| Crystal | Symmetry | System | Method | Remark | ¹⁷O principal hyperfine coupling constant (smallest in magnitude) [MHz] | ¹⁷O A-tensor eigenvalue of intermediate magnitude [MHz] | Largest-magnitude principal value of the ¹⁷O hyperfine tensor [MHz] | Core contribution to the ¹⁷O Fermi contact term [MHz] |
|---|---|---|---|---|---|---|---|---|
| alpha-quartz SiO<sub>2</sub> | P3<sub>2</sub>21 | point defect Se<sub>O</sub>, charge -1, spin 1/2, about C1 symmetry, nucleus: O with 2 Si at 1.58 to 1.67 Å, 1.67 Å from the atom with the most spin | HSE06 hybrid DFT | this charge is never the stable one | -20.8 | -21.1 | -25.7 | 0.38 |